Computed values

Task: estimate the r2SCAN on HSE06 geometries result for a nearest-neighbor F$_\text{O}$–P$_\text{Si}$ pair in zircon-type ZrSiO$_4$ (charge +1, spin 1/2, about Cs symmetry, nucleus: O with 1 P at 1.54 Å and 2 Zr at 2.22 to 2.41 Å, 1.54 Å from the atom with the most spin, mean of 2 alike) (remark: this charge is never the stable one; in a test radical the isotropic part was over 25% off the all-electron value).
Answer: isotropic hyperfine interaction with the oxygen-17 nucleus -40.3 MHz and A$_{dip}$(¹⁷O) (A∥ = A$_{iso}$ + 2A_dip) -15.8 MHz

Task: estimate the HSE06 on r2SCAN geometries result for a Zn atom (bonded to 5 O at 1.91 to 2.49 Å) in amorphous In-Ga-Zn oxide (In:Ga:Zn = 3:1:1) (defect-free, quenched sample 8) (remark: such values missed their lab check; a learned potential made the glass).
Answer: ⁶⁷Zn C_Q -19.4 MHz

Q: What does HSE06+rVV10 on r2SCAN+rVV10 geometries give for an isolated Mn atom on suspended defect-free single-layer 2H-WSe$_2$, strained 4% biaxially in tension (relaxed adsorbed position, 81 atoms per periodic cell of the sheet) (remark: the spin state depends on the k-mesh)?
A: The HOMO energy relative to the vacuum level on the atom's side is -4.32 eV and the E$_{LUMO}$ − E$_{vac}$ (atom side) is -4.04 eV.

Task: estimate the transition-state theory with Eckart tunneling on r2SCAN-D4//ωB97X-D3(BJ) result for the protolytic elimination of CH$_3$OH from Si(OCH$_3$)$_4$ + PH$_3$ to form CH$_3$OSi(OCH$_3$)(PH$_2$)OCH$_3$ in the gas phase (remark: the same calculation in ωB97M-V missed its lab check on rates).
Answer: log10 of the high-pressure-limit rate constant (cm³ molecule⁻¹ s⁻¹) at 100 °C -42.1, log10 of the high-pressure-limit rate constant (cm³ molecule⁻¹ s⁻¹) at 200 °C -36.0, log10 of the high-pressure-limit rate constant (cm³ molecule⁻¹ s⁻¹) at 300 °C -32.0 and log10 of the high-pressure-limit rate constant (cm³ molecule⁻¹ s⁻¹) at 400 °C -29.1

Q: What does BEEF-vdW on rescaled rev-vdW-DF2 geometries give for Cl/IrSi(011) (Si-terminated surface) (b<a<c axes, Cl at 1.3 atoms per nm², energetically preferred site) (remark: the same calculation in rev-vdW-DF2 missed its lab check on pure metals)?
A: The Cl adsorption energy, reference gaseous HCl minus one-half H$_2$, negative = exothermic is -1.35 eV.

Q: What does HSE give for Ga replacing Si near the amorphous SiO$_2$/amorphous InGaZnO$_4$ interface (structural model 2) (a-SiO$_2$ side, 2.8 Å from interface 1, site with 4 O nearest neighbors) (remark: one site in one model; a metastable level; this method missed its lab check)?
A: The (0/-1) charge transition level above the a-InGaZnO$_4$ VBM is 0.65 eV, the E$_c$ − E(0/-1), amorphous InGaZnO$_4$ is 1.97 eV, the (0/-1) charge transition level above the a-SiO$_2$ VBM is 1.97 eV and the E$_c$ − E(0/-1), amorphous SiO$_2$ is 5.50 eV.

Task: estimate the HSE06 on r2SCAN geometries result for an O atom (bonded to 3 Zn at 1.90 to 1.94 Å) in gallium zinc oxide (amorphous, 1 Ga per 5 Zn) (melt-quench model no. 7, without defects) (remark: such values missed their lab check; a learned potential made the glass).
Answer: ¹⁷O quadrupole coupling constant (C_Q) 2.28 MHz

Q: What does RPBE//r2SCAN+rVV10 give for the etch step *OH + *OH → *O + H2O(g) (H2O forming from OH and a neighbouring OH; once the site has reacted with 2 HF) on bare monoclinic HfO2(-111) (1.31 nm² cell) (remark: not checked against measurements; the initial surface may have a lower form; the reference surface relaxed to a lower form)?
A: The surface reaction energy before product desorption is 1.00 eV.

Q: What does HSE give for a nearest-neighbor N$_\text{O}$–F$_\text{i}$ pair in alpha-quartz SiO$_2$ (total spin moment of 1 μB in the -1 charge state and 0 μB in the -2 charge state) (remark: it has rearranged away from the named sites; the pair isn't bound at some charges; other motions may carry the capture; one vibration describes it poorly; such barriers missed their lab check, and real ones can be far lower)?
A: The nonradiative hole capture barrier in the Marcus approximation, charge state -2 before capture is 0.93 eV.

Task: estimate the harmonic transition-state theory on rev-vdW-DF2 result for the reaction CH2C(O)O* + O* → CHC(O)O* + OH* on Rh(100) (remark: this method missed its lab check on barriers).
Answer: log10 k$_{fwd}$ (s⁻¹ per site, unit coverages) at 200 °C 0.2, log10 k$_{fwd}$ (s⁻¹ per site, unit coverages) at 300 °C 2.4, log10 k$_{fwd}$ (s⁻¹ per site, unit coverages) at 400 °C 3.9 and log10 of the backward rate constant in site⁻¹ s⁻¹ at 300 °C and unit coverages 3.2

Q: What does r2SCAN+rVV10 give for a gain peak (mostly the B-H stretch of BH3 bonded to Si; the higher in wavenumber of 2 such) in the infrared difference spectrum (after less before, reacting groups only, field normal to the surface, 20 cm-1 line width) of the step B2H6(g) → BH3* + BH3(g) (at two neighbouring top atoms (bare Si and bare Si)) on otherwise hydrogen-terminated Si(111) surface (1.2 nm² surface cell) (remark: not checked against measurements; the product may have lower forms)?
A: The per-cell gain in infrared absorption intensity, given as that of one equally tall line is 43 km/mol.

Task: estimate the PBEsol on HSE06 geometries result for the point defect Ru$_\text{i}$ in α-Al$_2$O$_3$ (charge -1, spin 1/2, about C1 symmetry, nucleus: Al with 6 O at 1.86 to 2.05 Å, 2.88 Å from the atom with the most spin) (remark: this charge is never the stable one; the isotropic part lacks core polarization).
Answer: a$_{iso}$(²⁷Al) -5.69 MHz and axial part b of the aluminum-27 hyperfine interaction (A∥ = A$_{iso}$ + 2b) 1.39 MHz

Q: What does r2SCAN+rVV10//rev-vdW-DF2 give for Ru(dmpd)2 adsorbed on Ru(0001) precovered with 7.5 CO per nm² (1.59 nm² cell, dmpd: 2,4-dimethylpentadienyl) (remark: the same calculation in rev-vdW-DF2 missed its lab check on clean surfaces)?
A: The energy of adsorption (negative = exothermic) is -1.97 eV and the adsorption energy relative to that on the clean surface (positive = destabilized) is -0.02 eV.

Q: What does DD-PBE0 on HSE06 geometries give for the point defect Tc$_\text{Si}$ in β-Si$_3$N$_4$ (charge +1, spin 1, about Cs symmetry, nucleus: Tc with 4 N at 1.83 to 1.92 Å, part of the defect and with the most spin) (remark: transition-metal guests' couplings missed their lab check; the orbital term is left out, and may be large)?
A: The isotropic hyperfine coupling constant a$_{iso}$ of ⁹⁹Tc is -286 MHz and the ⁹⁹Tc dipolar hyperfine constant b (A∥ = a + 2b) is 37.6 MHz.

Task: estimate the r2SCAN+rVV10 result for the ligand transfer F* + SOCl2 → Cl* + SOFCl, which hands Cl to a top Zr atom (originally bonded to 5 F and 3 O) on ZrO$_2$($\bar{1}$11) (monoclinic, fluorinated surface, 18.0 F/nm²) (1.33 nm² supercell) (remark: the saddle covers only part of the step; the saddle may be that of another motion; the starting site has a lower form; the surface is metastable, as it has a lower form).
Answer: Cl-Zr separation at the saddle point (bond formed in the reaction) 4.29 Å, S-F separation at the saddle point (bond formed in the reaction) 2.46 Å, S-Cl separation at the saddle point (bond broken in the reaction) 3.06 Å and lower bound on the imaginary-mode wavenumber of the transition state 57 cm⁻¹

Q: What does HSE06 ΔSCF on r2SCAN geometries give for an O atom (neighbours Zn at 1.99 Å (which has 5 O), In at 2.18 Å (5 O), In at 2.24 Å (5 O), In at 2.26 Å (6 O)) in amorphous In-Ga-Zn oxide (In:Ga:Zn = 2:1:2) (defect-free, quenched sample 6) (remark: not checked against measurements; a learned potential made the glass)?
A: The O 1s XPS binding energy shift vs. the mean over O atoms in the defect-free film is -0.10 eV.